Simulation summary

formula & space group & method & result \\
\hline
Na3ZrV2Se6 & C2/m & DFT-r2SCAN & absolute value of eQV_zz/h at the vanadium nucleus 5.71 MHz; highest ν$_{NQR}$(V) 1.17 MHz \\
Ag$_{2}$Zn$_{9}$Al & P4/mmm & DFT-r2SCAN & colour parameter L* 94; colour parameter a* 2; b* 6; C* 7 \\
Ba6RhF & C2/m & r2SCAN+rVV10 & volume 45.3 Å³/atom \\
Zr$_{6}$Co$_{2}$Ga & Immm & DFT-r2SCAN & maximum ρλ over the transport axes 37.7 ×10⁻¹⁶ Ω m² \\